Computed values

Zr2HfC3 (space group Immm) by HSE06 hybrid DFT (remark: doubtful: it includes the strain energy of another functional's geometry) → heat of formation -1.02 eV/atom
MgYZn2 (space group Fm-3m) by DFT-LDA → heat of formation -0.36 eV/atom
Al2SeS (space group P2/m) by PET-OMat-S+D3(BJ) (machine-learned potential) → heat of formation -0.78 eV/atom
Na2BaSrAs2 (space group P-4m2) by PET-OMAD-S (machine-learned potential) → heat of formation -0.82 eV/atom
Sc2Nb2O7 (space group C2/m) by DFT-LDA (remark: doubtful: it includes the strain energy of another functional's geometry) → heat of formation -3.26 eV/atom
B19 TiPt (space group Pmma) by r2SCAN meta-GGA → heat of formation -1.01 eV/atom
SnPb5Te6 (space group P-31m) by LAK → heat of formation -0.40 eV/atom
MoAl5 (space group P-62m) by HSE06 hybrid DFT → heat of formation -0.13 eV/atom